{"compound": "MnCu3AlB", "space_group": "Aem2", "method": "r²SCAN", "volume [A^3/atom]": 12.4}
{"compound": "LaYCrO6", "space_group": "No. 7", "method": "r²SCAN", "ΔEf [eV/atom]": -3.00}